Q: What does r2SCAN give for intermetallic Mg6RhIn (R-3m, rhombohedral)?
A: The ħω_p is 5.32 eV, the rms Fermi velocity ⟨v_F²⟩^(1/2) is 7.54 ×10⁵ m/s, the ρ·λ is 13.9 ×10⁻¹⁶ Ω m², the lowest free-carrier plasma energy is 4.85 eV, the ωp,max is 5.54 eV and the resistivity–mean free path product along the best axis is 12.8 ×10⁻¹⁶ Ω m².

Q: What does r2SCAN give for the yttrium cobalt boride YCo2B2 (I4/mmm, tetragonal)?
A: The ħω_p is 4.32 eV, the rms Fermi velocity ⟨v_F²⟩^(1/2) is 5.34 ×10⁵ m/s, the ρ·λ is 14.3 ×10⁻¹⁶ Ω m², the lowest free-carrier plasma energy is 3.90 eV, the ωp,max is 5.06 eV and the resistivity–mean free path product along the best axis is 10.0 ×10⁻¹⁶ Ω m².

Q: What does r2SCAN give for intermetallic K3Hg11 (Immm, orthorhombic)?
A: The ħω_p is 3.25 eV, the rms Fermi velocity ⟨v_F²⟩^(1/2) is 5.95 ×10⁵ m/s, the ρ·λ is 30.2 ×10⁻¹⁶ Ω m², the lowest free-carrier plasma energy is 2.80 eV, the ωp,max is 3.56 eV and the resistivity–mean free path product along the best axis is 27.0 ×10⁻¹⁶ Ω m².

Task: estimate the r2SCAN result for MgMnSb (Pnma).
Answer: ħω_p 2.15 eV, rms Fermi velocity ⟨v_F²⟩^(1/2) 2.76 ×10⁵ m/s, ρ·λ 35.6 ×10⁻¹⁶ Ω m², lowest free-carrier plasma energy 1.45 eV, ωp,max 2.76 eV and resistivity–mean free path product along the best axis 25.3 ×10⁻¹⁶ Ω m²

Task: estimate the r2SCAN result for Cs5Au2Po (I4/mcm).
Answer: ħω_p 1.38 eV, rms Fermi velocity ⟨v_F²⟩^(1/2) 2.34 ×10⁵ m/s, ρ·λ 69.3 ×10⁻¹⁶ Ω m², lowest free-carrier plasma energy 1.33 eV, ωp,max 1.41 eV and resistivity–mean free path product along the best axis 62.7 ×10⁻¹⁶ Ω m²

Task: estimate the r2SCAN result for intermetallic Mg3AgAu2 (P-3m1, trigonal).
Answer: ħω_p 7.76 eV, rms Fermi velocity ⟨v_F²⟩^(1/2) 12.5 ×10⁵ m/s, ρ·λ 10.5 ×10⁻¹⁶ Ω m², lowest free-carrier plasma energy 7.48 eV, ωp,max 7.90 eV and resistivity–mean free path product along the best axis 10.1 ×10⁻¹⁶ Ω m²

Q: What does r2SCAN give for intermetallic ZrRhAu2 (P4/nmm, tetragonal)?
A: The ħω_p is 4.80 eV, the rms Fermi velocity ⟨v_F²⟩^(1/2) is 5.32 ×10⁵ m/s, the ρ·λ is 12.3 ×10⁻¹⁶ Ω m², the lowest free-carrier plasma energy is 4.68 eV, the ωp,max is 4.86 eV and the resistivity–mean free path product along the best axis is 11.5 ×10⁻¹⁶ Ω m².

Q: What does r2SCAN+U give for Pu3O5N (C2/c, monoclinic)?
A: The ħω_p is 0.31 eV, the rms Fermi velocity ⟨v_F²⟩^(1/2) is 1.40 ×10⁵ m/s, the ρ·λ is 776 ×10⁻¹⁶ Ω m², the lowest free-carrier plasma energy is 0.21 eV, the ωp,max is 0.39 eV and the resistivity–mean free path product along the best axis is 554 ×10⁻¹⁶ Ω m².